Task: estimate the DFT-r2SCAN result for B on Ga's site next to interstitial Be in wurtzite GaN in P63mc (charge 0, C1 but nearly Cs symmetry, local vibrational mode: the 9th highest of 13, in a phonon gap) (remark: its lab check passed, but had no case like this).
Answer: isotope shift of the harmonic wavenumber (¹⁰B in place of ¹¹B at the defect's B) 6.9 cm-1